First-principles data

GGA-PBEsol run on (100) WCo2Pt surface (No. 119), 5.5 Å thick layer finished: work function = 4.97 eV
r2SCAN+SOC run on La2Sc3 (R-3m), (11-20) surface, 5.1 Å film finished: work function = 2.90 eV
r2SCAN+rVV10 run on Hf2NiSi2 (C2/m), (010) surface, 3.8 Å film finished: work function = 4.40 eV
GGA-PBEsol run on YRuSn2, (001) film, about 11 Å thick (on the ordered crystal's own axes), with Ga for the outermost Sn finished: work function = 4.28 eV
r²SCAN run on (001) Ti5Ru6Sb surface (No. 71), 6.5 Å thick layer finished: work function = 4.70 eV
HSE run on MnCo4Ni4, (100) thin film, thickness t ≈ 11 Å (ordered-cell indices), Fe substitution at the outermost Ni sites finished: work function = 3.80 eV
LDA run on (100) TiV3 surface (No. 129), 4.5 Å thick layer finished: work function = 3.81 eV
BLYP run on Li2BaMg2Si2 (R-3m), (10-10) surface, 5.2 Å film finished: work function = 1.73 eV
HISS run on (001) Ta6Mo5Co surface (No. 71), 13.5 Å thick layer finished: work function = 4.89 eV
r2SCAN+SOC run on (11-20) RhPd surface (No. 156), 9.5 Å thick layer finished: work function = 4.77 eV
HSEsol run on Zn4Al3 (P63/m), (0001) surface, 6.9 Å film finished: work function = 4.21 eV
vdW-DF-C09 run on YAuAgIn, (110) thin film, ~10 Å thick finished: work function = 3.68 eV
r²SCAN run on (110) TiIrZn2 surface (No. 216), 6.5 Å thick layer (remark: doubtful: the cell's symmetry or starting geometry may have kept it from a lower structure) finished: work function = 4.53 eV
optB86b-vdW run on LaNiCuAl2 (P4/nmm), (100) surface, 6.3 Å film finished: work function = 3.74 eV
HSE run on Fe7Ni2, (0001) thin film, thickness ≈ 7 Å, indexed as {111} in the underlying cubic cell, Mn substituted for the outermost Fe finished: work function = 3.37 eV
r²SCAN run on (100) InCu3Au4Sn4 surface (No. 12), 6.6 Å thick layer (remark: doubtful: the k-mesh, or the interpolation on it, may be too coarse) finished: work function = 4.34 eV
r²SCAN run on (001) Au2GeBi2 surface (No. 2), 9.0 Å thick layer (remark: doubtful) finished: work function = 4.01 eV
LDA run on aluminum diboride (AlB2) (No. 191), (10-11) surface, 14.2 Å thick layer finished: work function = 4.59 eV
LDA run on (010) ordered MoSi0.5Ge1.5 surface (No. 8), 8.2 Å thick layer finished: work function = 4.91 eV
PBEsol+SOC run on (100) U2TlSe6 surface (No. 71), 3.9 Å thick layer finished: work function = 4.27 eV
LDA run on VWPd4 (P4/mmm), (101) surface, 10.6 Å film finished: work function = 4.74 eV
HISS run on (110) Ta2CN surface (No. 36), 12.4 Å thick layer finished: work function = 2.80 eV
optPBE-vdW run on CoTi2Se4, (110) film, about 10 Å thick, with S for the outermost Se finished: work function = 4.94 eV
HSE run on AlNbCN (P3m1), (11-20) surface, 4.8 Å film finished: work function = 3.41 eV